γ-Ni₃₁Si₁₂, neutral silicon vacancy (site 5 of 5), 43-atom cell, Si-rich growth conditions
functional: HSE06
remark: doubtful: it includes the strain energy of another functional's geometry
ΔEf: 3.19 eV

Rb₂H₂Te (010) in C2/c, film 5.9 angstroms in thickness
functional: r2SCAN
γ_surf: 0.19 J m⁻²

La₅P₄As in Immm
functional: r2SCAN
a: 4.312 Å
b: 6.098 Å
unit cell dimension c: 21.56 Å
mass density: 5.235 g/cm^3
nearest-neighbor distance averaged over all atoms: 3.036 Å
shortest interatomic distance: 3.027 Å

Rh₆ScAs₄ in P6̄m2, arsenic-site antimony (9-fold site), sublattice concentration 1/12
functional: HSE06
DOS within ~0.4 eV of EF: 0.385 states/eV per atom

Zn₄Au₃PdBa₂ in P4̄m2, gold-site mercury (4-fold site), sublattice concentration 1/12
functional: r2SCAN+SOC
DOS within ~0.4 eV of EF: 0.449 states/eV per atom

WNiO₄ (010) in P2₁/c, film 9.3 angstroms in thickness
functional: vdW-DF-cx
maximum local spin moment: 1.554 μB

HfFePd6 in P63/mmc
functional: r2SCAN
DOS within ~0.4 eV of EF: 0.448 states/eV per atom
spin polarization near EF: -23.82 %
maximum local spin moment: 3.666 μB

SrZnSn2 in P21/m, (010) surface, 11.3 Å film
functional: PBEsol
remark: doubtful: the reference from which the result counts may be unsound
γ_surf: 0.62 J m⁻²

Tl₂HSBr (100) in P2₁/m, film 18.0 angstroms in thickness
functional: N12
remark: doubtful: it includes the strain energy of another functional's geometry
γ_surf: 0.04 J m⁻²

Ta₂Ti₃C₄ in C2/m, tantalum-site niobium, sublattice concentration 1/6
functional: PET-OMat-S (machine-learned potential)
energy of substitution: 0.19 eV

Cs2Cu2Cd2SeS3 in Cm
functional: LDA
ΔEf: -0.75 eV per atom

GeSbSe in C2/m
functional: MACE-MPA-0+D3(BJ) (machine-learned potential)
ΔEf: -0.08 eV per atom

Sn₂Ge₃ in C2/m, neutral lithium in an interstitial position, 30-atom simulation cell
functional: r2SCAN
DOS within ~0.4 eV of EF: 0.197 states/eV per atom

cubic Fe₃O₄
functional: r2SCAN
DOS within ~0.4 eV of EF: 0.478 states/eV per atom
spin polarization near EF: -99.90 %
maximum local spin moment: 3.962 μB
expt.: ordered moment 3.82 μB (for Fe, A site, polarized neutron diffraction)

YCaS₂ (110) in P4/mmm, film 11.0 angstroms in thickness
functional: HSE06
DOS within ~0.2 eV of EF: 0.206 states/eV per atom

TiCdTeO₆ in P312
functional: HISS
theoretical widest DOS gap near the Fermi level EF: 4.592 eV
theoretical HOMO-LUMO energy gap ΔEHL: 4.592 eV

In₅NP₃As in R3m
functional: PBEsol
remark: without LO-TO splitting
maximum zone-center phonon frequency (no LO-TO splitting): 495 1/cm

GaCoSc₂, (110)-oriented slab, approx. thickness 9 Å, Cu instead of the outermost Ga
functional: PBEsol
vacuum work function: 3.47 eV

GaIn₄P₂Sb₃ in P1, neutral phosphorus vacancy (next to 4 In), 30 atoms per supercell, pure elements as reference
functional: MS-B86bl
remark: doubtful: it includes the strain energy of another functional's geometry
ΔEf: 2.09 eV

VTa₂O₆ in P4₂/mnm, vanadium-site niobium, sublattice concentration 1/4
functional: PBEsol
remark: not the ground state
net spin magnetization integrated over the cell: 7.921 μB
maximum local spin moment: 1.922 μB

AuBa₂P (110) in Fm3̄m, film 8.3 angstroms in thickness
functional: r2SCAN+D3(BJ)-ATM+SOC
theoretical electronic band gap: 0.48 eV

La3PdGe3 in Imm2, (100) surface, 10.6 Å film
functional: r2SCAN+D3(BJ)-ATM
vacuum work function: 2.94 eV

In₂IrSr in Cmcm
functional: r2SCAN
volume: 24.3 A^3/atom

Rb3K2CuAs2 in R-3m
functional: WC
ΔEf: -0.31 eV per atom